AgCrSe2 (silver chromium diselenide) [R3m, #160] by r2SCAN => E_VBM − E_VBM(opposite spin) 0.11 eV, E_CBM(opposite spin) − E_CBM 1.02 eV
BaSrLaWO6 [P-1, #2] by r2SCAN+U => E_VBM − E_VBM(opposite spin) 2.39 eV, E_CBM(opposite spin) − E_CBM 0.29 eV
BaSrEuBiO6 [P-1, #2] by r2SCAN => E_VBM − E_VBM(opposite spin) 0.90 eV, E_CBM(opposite spin) − E_CBM 1.40 eV
Na6AlF12 [R-3] by r2SCAN => E_VBM − E_VBM(opposite spin) 0.02 eV, E_CBM(opposite spin) − E_CBM 6.52 eV
fergusonite cerium niobate by r2SCAN+U => E_VBM − E_VBM(opposite spin) 2.91 eV, E_CBM(opposite spin) − E_CBM 0.07 eV
lithium cadmium neptunium fluoride Li2CdNpF8 [I-4, #82] by r2SCAN+U => E_VBM − E_VBM(opposite spin) 2.08 eV, E_CBM(opposite spin) − E_CBM 1.03 eV
MgMn4O8 [Pc] by r2SCAN+U => E_VBM − E_VBM(opposite spin) 0.17 eV, E_CBM(opposite spin) − E_CBM 0.13 eV
potassium manganese bromide K6Mn3Br14 [P3, #143] by r2SCAN+U+rVV10 => E_VBM − E_VBM(opposite spin) 0.70 eV, E_CBM(opposite spin) − E_CBM 2.37 eV